Crystal, Space group, System, Functional, Remark, Result
Ru4PtNi, Pm, -, HSEsol, -, density of states within about 0.4 eV of the Fermi level 0.799 states/eV per atom
rhombohedral Ba3Bi2, #167, -, DFT (PBEsol), -, density 5.303 g/cm³; mean distance to the nearest neighbour 3.452 Å; lattice constant a 8.860 Å; lattice constant c 22.94 Å; mean distance from the Ba site to its 4 nearest neighbours 3.497 Å
Nb3Cr5C4, P4mm, spins ferromagnetic, DFT (PBEsol), -, net moment 0.2 μB/atom
orthorhombic SrSn3Ti4O12, #38, uniaxial strain ε = -0.5% along [010], SG4, doubtful, hole mass (harmonic mean over directions) 0.834 m_e
vacancy-ordered double perovskite cesium hexabromostannate, -, -, DFT (PBEsol), doubtful, static permittivity 7
orthorhombic Ba3Ga2Ge2, #71, biaxially strained by -1.2% in the (001) plane, DFT (LDA), -, density of states within about 0.2 eV of the Fermi level 0.396 states/eV per atom
La2RhIn4Si2, I4/mmm, -, DFT (PBEsol), -, density of states within about 0.2 eV of the Fermi level 0.445 states/eV per atom; shear modulus (Hill average) 44.59 GPa; Young's modulus (Hill average) 112.6 GPa; elastic constant C11 132.0 GPa; elastic constant C12 47.56 GPa; elastic constant C13 48.25 GPa
tetragonal Pt2PdSi2, #127, -, DFT (PBEsol), -, volume 14 Å³/atom
KTiCl3, P63/mmc, -, DFT (r2SCAN), -, energy of formation -1.9 eV/atom
hexagonal Sc3CoGa3Ge2, #189, uniaxial strain ε = +1.5% along [1-100], HSE12s, -, volume 17 Å³/atom
tetragonal Au2AsPSe8, #81, -, TM, doubtful: it relaxed to a cell whose proportions differ from the given one's by over 8%, energy of formation 0.1 eV/atom
orthorhombic PtCo2PdNi4, #47, -, DFT (LDA), -, computed band gap 0.0 eV